First-principles data

When Mg-doped InAlP$_2$ (P-4m2, 6.25% of Al sites substituted, 6.8×10²⁰ cm⁻³) (chemically ordered alloy, periodic neutral impurities, r2SCAN lattice of the undoped host, spin-orbit coupling neglected) is calculated with LAK on r2SCAN geometries (remark: the same calculation in HSE06 missed its lab check), the optical (conductivity) effective mass of holes in the c direction (undoped host, RBA, same carrier density) is 0.775 mₑ and the rigid-band basal-plane (⊥ c) hole optical mass of the dopant-free host at the same carrier concentration is 0.668 mₑ.

We ran RPBE//r2SCAN+rVV10 on the ligand transfer F* + CF3COOH → CF3COO* + HF, which hands CF3COO to a top Li atom (originally bonded to 5 F) on LiF(100) facet (1.18 nm² supercell) (remark: not checked against measurements) and found that its energy of adsorption before the reaction step (negative if bound) is -0.21 eV.

When PH$_3$/α-Al$_2$O$_3$(0001), hydroxylated (terminal OH: 5.1 nm⁻², bridging OH: 5.1 nm⁻²) (adsorbed without dissociation, 0.73/nm²) is calculated with rev-vdW-DF2//r2SCAN+rVV10 (remark: not checked against measurements), the ΔE$_{ads}$ (negative means binding) is -0.34 eV.

When a Li-for-Bi substitution in Aurivillius-phase SrBi$_2$Ta$_2$O$_9$ [Cmc2$_1$] is calculated with DD-RSH-CAM (remark: this charge state isn't settled), the r$_{min}$(Li–O), charge state q = +3 is 1.89 Å, the Δr(Li) from the lattice site, q = +3 is 1.52 Å, the r$_{min}$(Li–O), charge state q = +2 is 1.88 Å, the Δr(Li) from the lattice site, q = +2 is 1.64 Å, the r$_{min}$(Li–O), charge state q = -2 is 1.91 Å and the Δr(Li) from the lattice site, q = -2 is 0.77 Å.

When the reaction Mn* + Cl* + CH3OH(g) → Mn(OCH3)* + HCl(g) at a top Mn atom (originally bonded to 5 Cl) on MnCl$_2$(10$\bar{1}$4) facet (1.58 nm² supercell) is calculated with r2SCAN+rVV10 (remark: not checked against measurements), the reaction energy of ligand uptake is 0.45 eV.

When a single Cu atom adsorbed at the B step edge (triangular microfacet) of Ag(111) is calculated with DFT-PBEsol, the total-energy difference, adatom at the base of the step minus adatom on the terrace is -0.616 eV.

When ZrO$_2$ [P2$_1$/c] (baddeleyite lattice, a < b < c, β = 99°, stretched along [100], other σ$_{ij}$ = 0) is calculated with RPBE, the σ$_{true}$ at 6.2% tensile strain is 12.0 GPa.

We ran DFT-r2SCAN on substitutional Na on the Zn site at the (111) intrinsic stacking fault in ZnS [F$\bar{4}$3m] (charge state -1) and found that its Q$_{Bader}$(Na), site nearest the fault plane is 0.83 e, its nearest-neighbour distance of Na at the site closest to the fault plane is 2.563 Å, its sodium Bader net charge away from the fault (bulk-like site) is 0.83 e and its d$_{NN}$(Na) far from the fault is 2.556 Å.

We ran r2SCAN ΔSCF on a Zn atom (with a share of the trapped electrons; neighbours O at 2.01, 2.05 and 2.17 Å; nearest metal In at 2.77 Å; 4.71 Å from the defect) at interstitial H (charge -1; as a hydroxyl; nearest metals Zn at 2.2 Å, In at 2.4 Å, In at 2.6 Å, Zn at 2.7 Å and Zn at 2.8 Å) in amorphous In-Ga-Zn oxide (In:Ga:Zn = 2:1:3) (remark: not checked against measurements; a learned potential made the glass; it may ionize in a larger cell; metals trap two of the electrons, and in HSE06 such forms are almost never as stable as charge +1; without the cell's charged background, about 0.2 eV higher per unit of positive charge) and found that its E$_B$(Zn 2p) − ⟨E$_B$(Zn 2p, defect-free film)⟩ is -0.33 eV.

When a defect pair of the N interstitial and a Ta-for-Hf substitution in monoclinic HfO$_2$ (charge +1, spin 1/2, about C1 symmetry, nucleus: O with 1 N at 1.34 Å, 1 Ta at 2.03 Å and 2 Hf at 2.53 to 2.73 Å, part of the defect, 1.34 Å from the atom with the most spin) is calculated with DD-PBE0 on HSE06 geometries (remark: this charge is never the stable one), the ¹⁷O hyperfine coupling (A$_{xx}$ + A$_{yy}$ + A$_{zz}$)/3 is -30.5 MHz, the axial component of the ¹⁷O hyperfine tensor, (A∥ − A$_{iso}$)/2 is -62.3 MHz, the C$_Q$(¹⁷O) is -8.64 MHz and the net spin within the atom's Voronoi cell is 0.337 electrons.

We ran r2SCAN+rVV10 with PBEsol's Born charges and ε∞ on (Mg, Ta) co-doped SrZrO$_3$ perovskite (1 Mg and 2 Ta on Zr sites per 8 f.u.) (minimum-energy arrangement found, unstressed, SG P$\bar{1}$, axes of the pseudocubic cell labeled a ≤ b ≤ c, single domain, T = 0 K, fixed strain) (remark: not checked against measurements) and found that its b-axis large-signal dielectric constant κ for a ±1 MV/cm field swing is 39.0, its change in polarization along b on applying 1 MV/cm is 3.36 μC/cm² and its energy-storage density W at E = 1 MV/cm (E ∥ b) is 1.67 J/cm³.

When C on Si sites at the coincidence-matched bcc Ta(110)/B20 CoSi(001) interface (one impurity atom per 1.15 nm², near-coincidence match of 6:15 surface cells, in-plane rotation 1°, misfit accommodated by straining the tantalum 2.7% and -3.2%) is calculated with DFT-PBEsol (remark: the same calculation in r2SCAN missed its lab check; an idealized interface, with no sites tried inside the Ta; a lower structure may exist; a lower, rearranged form isn't counted; the interface was relaxed in a higher electronic state; the conductor would break within itself first), the change in ideal work of separation per segregant atom, Rice-Wang thermodynamic model, segregant on the Ta fracture surface (negative if embrittling) is 0.20 eV.

We ran DFT-PBEsol on Zn at the Rh(111)/TiN(001) coincidence interface (one solute atom per 1.00 nm², with TiN strained 2.4% and -0.8% to fit a 16:11 surface-cell match at 4.3° rotation) (remark: the same calculation in r2SCAN missed its lab check; an idealized interface, with no sites tried inside the TiN) and found that its change in ideal work of separation per segregant atom, Rice-Wang thermodynamic model, segregant on the Rh fracture surface (negative if embrittling) is -0.41 eV.

When a defect pair of substitutional Sb and substitutional Bi in diamond cubic Si [Fd$\bar{3}$m] (total spin moment of 1 μB in the +1 charge state and 0 μB in the 0 charge state) is calculated with HISS (remark: it has rearranged away from the named sites; the pair isn't bound at some charges; from an extrapolated curve; such values missed their lab check), the ΔE$_{rel}$ at q = 0, initial geometry q = +1 is 0.28 eV.

When the oxidative addition reaction Pt(CH$_3$)$_2$(CO)$_2$ + HBr → PtH(CH$_3$)$_2$Br(CO)$_2$ in the gas phase is calculated with transition-state theory with Eckart tunneling on PW6B95-D3(BJ)//ωB97X-D3(BJ) (remark: the same calculation in ωB97M-V missed its lab check on rates; may be far slower at low pressure), the base-10 logarithm of the limiting high-pressure rate constant k$_∞$ in cm³ molecule⁻¹ s⁻¹ at 100 °C is -28.4, the base-10 logarithm of the limiting high-pressure rate constant k$_∞$ in cm³ molecule⁻¹ s⁻¹ at 200 °C is -25.2, the base-10 logarithm of the limiting high-pressure rate constant k$_∞$ in cm³ molecule⁻¹ s⁻¹ at 300 °C is -23.0 and the base-10 logarithm of the limiting high-pressure rate constant k$_∞$ in cm³ molecule⁻¹ s⁻¹ at 400 °C is -21.5.

We ran DFT-HSE06 on a defect pair of the H interstitial and a Ge-for-Si substitution in β-Si$_3$N$_4$ (spin magnetic moments of 1 and 0 μB in charge states -2 and -3, respectively, metastable in charge state -3) (remark: it has rearranged away from the named sites; one charge is never the lowest (negative U); the pair isn't bound at some charges) and found that its generalized coordinate change ΔQ, charge states -2/-3 is 2.19 amu^½ Å and its peak atomic displacement for the -2/-3 charge-state pair is 0.20 Å.